First-principles data

formula	space group	method	real permittivity ε′ at 633 nm	imaginary part of the relative permittivity at 633 nm
AgZn3Ga12	C2/m	DFT-r2SCAN	-42	23
Ba<sub>2</sub>Mg<sub>3</sub>In<sub>4</sub>Ga	P-4m2, No. 115	DFT-r2SCAN	-2.6	20
Mg7Ga2Al2	C2/m	DFT-r2SCAN	-33	23
AgZn<sub>2</sub>Ga	Imm2, No. 44	DFT-r2SCAN	-30	26